{"compound": "ordered In0.5Ga0.5Te0.5Se0.5", "space_group": "Ima2", "system": "ε_[100] = +2%, uniaxial", "method": "HSE03", "remark": "doubtful: the gap is so narrow that the bands may be crossed or inverted", "calculated bandgap [eV]": 0.11}
{"compound": "ordered Hf0.5Zr0.5GeSi", "space_group": "C2", "method": "DFT (PBE)", "DOS near EF (about ±0.2 eV) [states/eV per atom]": 0.328}
{"compound": "CCr3N4Ta2", "space_group": "Amm2", "system": "constrained to the Ta2Nb3CN4 lattice", "method": "DFT (PBEsol)", "DOS near EF (about ±0.2 eV) [states/eV per atom]": 0.484, "spin polarisation in the vicinity of the Fermi level [%]": 41.28, "maximum atom-resolved spin moment [μ_B]": 1.266}
{"compound": "ordered Hf0.5Ti0.5O2", "space_group": "I-4m2", "system": "(001) biaxial strain, ε = +1.6%", "method": "MACE-MPA-0 (machine-learned potential)", "remark": "without LO-TO splitting", "highest-frequency Γ mode without LO–TO splitting [cm-1]": 571}
{"compound": "NbWS2Te2", "system": "sheet", "method": "MS2", "remark": "doubtful", "work function [eV]": 4.95}
{"compound": "GaN4Sc2Y", "space_group": "P4mm", "method": "DFT (PBEsol)", "remark": "doubtful: it includes the strain energy of another functional's geometry", "E_f [eV per atom]": -1.44}
{"compound": "CoNiPd", "space_group": "P3m1", "system": "(11-20) biaxial strain, ε = +3%", "method": "DFT (PBEsol)", "DOS near EF (about ±0.2 eV) [states/eV per atom]": 1.263, "average Fermi velocity [10⁵ m/s]": 2.970, "spin polarisation in the vicinity of the Fermi level [%]": -70.82, "maximum atom-resolved spin moment [μ_B]": 1.846, "elastic strain energy [meV/atom]": 25.09, "average of the two in-plane principal stresses (tension taken as positive) [GPa]": 10.80}
{"compound": "Y2HfTiO7", "space_group": "Cm", "method": "DFT (PBE)", "harmonic average of the effective mass of holes over crystal directions [m_0]": 1.548}
{"compound": "O8PbV3", "space_group": "Cmmm", "method": "PBE+U", "calculated bandgap [eV]": 0.00}
{"compound": "ordered Hg0.5Zn0.5S0.25Te0.75", "space_group": "Pm", "method": "Stillinger-Weber (force field)", "atomic volume [Å³ per atom]": 28.3}
{"compound": "AgORuS", "space_group": "R3m", "method": "DFT (PBE)", "DOS near EF (about ±0.2 eV) [states/eV per atom]": 0.500, "average Fermi velocity [10⁵ m/s]": 2.335, "spin polarisation in the vicinity of the Fermi level [%]": -73.39, "maximum atom-resolved spin moment [μ_B]": 0.947}
{"compound": "titania(B)", "system": "ε_[001] = +2.4%, uniaxial", "method": "DFT (PBE)", "harmonic average of the effective mass of holes over crystal directions [m_0]": 3.458, "elastic strain energy [meV/atom]": 3.509, "σ_uniaxial (tensile > 0) [GPa]": 3.834, "experiment": "unstrained TiO2 (anatase, I41/amd): hole mass = 0.8 m_e"}
{"compound": "MgZnSi2O6", "space_group": "R3", "method": "DFT (r2SCAN)", "atomic volume [Å³ per atom]": 8.9}
{"compound": "CoNiSi", "space_group": "F-43m", "method": "DFT (PBE)", "magnetic moment [μ_B/atom]": 0.53}
{"compound": "Cu4GaO8Ta", "space_group": "I-4m2", "method": "DFT (r2SCAN)", "atomic volume [Å³ per atom]": 11.4}
{"compound": "Nb2O8ScY", "space_group": "P1", "system": "ε_[010] = -1.5%, uniaxial", "method": "DFT (PBE)", "elastic strain energy [meV/atom]": 1.703, "σ_uniaxial (tensile > 0) [GPa]": -2.930}